Calculated properties

Q: What does r2SCAN+rVV10 give for Cu4CrSe5 (space group P3m1) (remark: the magnetic order is undecided)?
A: The net magnetization is 0.00 μB/atom.

Q: What does DFT-r2SCAN give for SrCa₂BiN₃ (space group P2₁/m)?
A: The net magnetization is 0.00 μB/atom.

Task: estimate the r2SCAN+rVV10 result for InBS₃ (space group P2₁/c).
Answer: net magnetization 0.00 μB/atom

Task: estimate the r2SCAN+rVV10 result for SmBe2ScS5 (space group Cmc21) (remark: 4f moments left out).
Answer: net magnetization 0.00 μB/atom

Task: estimate the DFT-r2SCAN result for Mn₂Co₁₂P₇ (space group R-3) (remark: the magnetic order is undecided).
Answer: net magnetization 0.00 μB/atom

Task: estimate the DFT-r2SCAN result for CaMnSiO₄F (space group P-1).
Answer: net magnetization 0.00 μB/atom

Q: What does r2SCAN+U give for MgAl₄V₃B₄O₁₆ (space group P2₁/m)?
A: The net magnetization is 0.00 μB/atom.

Q: What does DFT-r2SCAN give for Ga₃Ge₂ (space group I4/mmm)?
A: The net magnetization is 0.00 μB/atom.

Task: estimate the DFT-r2SCAN result for SrOs₂O₆ (space group R32).
Answer: net magnetization 0.00 μB/atom

Task: estimate the r2SCAN+rVV10 result for As₉F (space group P-3).
Answer: net magnetization 0.00 μB/atom

Task: estimate the OFR2 result for MnFeCo2 (space group Fm-3m).
Answer: net magnetization 2.24 μB/atom

Task: estimate the DFT-r2SCAN result for ErCrCoSi₂ (space group P4/nmm) (remark: 4f moments left out).
Answer: net magnetization 0.00 μB/atom

Task: estimate the DFT-r2SCAN result for TaW₂N₅ (space group I4mm).
Answer: net magnetization 0.00 μB/atom

Q: What does DFT-r2SCAN give for Zr₂TiN₄ (space group C2/m)?
A: The net magnetization is 0.00 μB/atom.

Q: What does r2SCAN+rVV10 give for NbCuAu₃As₃ (space group Cm)?
A: The net magnetization is 0.00 μB/atom.

Task: estimate the r2SCAN+rVV10 result for ZrZnBi₂ (space group I4/mcm).
Answer: net magnetization 0.00 μB/atom

Q: What does DFT-r2SCAN give for Zr₂Zn₂Sn (space group P4/mbm)?
A: The net magnetization is 0.00 μB/atom.

Q: What does r2SCAN+rVV10 give for BiRh₃S₆ (space group P2₁/c)?
A: The net magnetization is 0.00 μB/atom.

Q: What does r2SCAN+rVV10 give for Cd3SeS2 (space group Cmc21)?
A: The net magnetization is 0.00 μB/atom.

Task: estimate the r2SCAN+rVV10 result for Bi₂MgHfO₈ (space group Imm2).
Answer: net magnetization 0.00 μB/atom

Q: What does r2SCAN+U give for K₂NaFe₃O₆ (space group Cmc2₁)?
A: The net magnetization is 0.00 μB/atom.

Task: estimate the DFT-r2SCAN result for CoGaGe (space group R-3m).
Answer: net magnetization 0.00 μB/atom

Q: What does DFT-r2SCAN give for TiMo₃Sn₂ (space group P4/mmm)?
A: The net magnetization is 0.00 μB/atom.

Q: What does DFT-r2SCAN give for Fe₄C (space group Cmmm)?
A: The net magnetization is 1.97 μB/atom.